First-principles data

With r²SCAN+rVV10, we obtain for Mg2Cd3S5 (space group R3m, No. 160) an atomisation energy per atom of 3.41 eV atom⁻¹.
With PBEsol, we obtain for Sm2Bi (space group Pnma, No. 62) a f → unoccupied band transition energy within Hubbard-I of 5.4 eV.
With r²SCAN+U, we obtain for NiFe2SiO6 (space group R3, No. 146) a formation enthalpy of -1.9 eV atom⁻¹.
Calculations on Ba2GdBiO6 (space group Fm-3m, No. 225) with r2SCAN yield a formation enthalpy of -2.6 eV atom⁻¹.
Calculations on Li3EuBe2Ge2 (space group R-3m, No. 166) with r²SCAN+rVV10 yield a cell volume per atom of 16 Å3/atom.
With r2SCAN, we obtain for K2Be2O3 (space group I213, No. 199) a cell volume per atom of 15 Å3/atom.
Calculations on YNi9Si4 (space group I4/mcm, No. 140) with r2SCAN yield a formation enthalpy of -0.6 eV atom⁻¹.
With r2SCAN, we obtain for KCo2AsTe (space group I4mm, No. 107) a magnetization M of 0.0 μB per atom.
With r2SCAN, we obtain for SnGe8Si (space group Cm, No. 8) a cell volume per atom of 24 Å3/atom.
With PBE, we obtain for FeTa3S6 (space group P6322, No. 182) a max. atomic moment of 0.65 μ_B, a magnetization of 0.00 T, a magnitude of the spin polarisation P at the Fermi energy of 0.0 % and an energy change from FM to the most stable non-FM ordering of -11 meV per magnetic atom.
Calculations on Hg3AsSe4Br (space group P63mc, No. 186) with HSE06+D3 yield a magnetization M of 0.0 μB per atom.
Calculations on PaRh6GeAs3 (space group P-6m2, No. 187) with r2SCAN yield a cell volume per atom of 16 Å3/atom.
Calculations on Ru2ZrGe (space group Fm-3m, No. 225) with r2SCAN yield a formation enthalpy of -0.7 eV atom⁻¹.
Calculations on CaErNi4 (space group F-43m, No. 216) with PBE (remark: 4f moments left out) yield a magnetization M of 0.0 μB per atom.
With the learned potential PET-MAD, at its own relaxed structure and not DFT's, we obtain for calcium metaborate (CaB2O4) (space group C222, No. 21) a MLIP-relaxed volume of 8.79 Å3/atom, a formation energy (MLIP relaxation, no DFT) of -2.735 eV atom⁻¹ and an E_hull (ML potential only, no DFT relaxation) of 206 meV per atom.
With r2SCAN, we obtain for IrCuGe4 (space group I4/mcm, No. 140) a shear modulus G of 45 GPa and an elastic modulus of 116 GPa.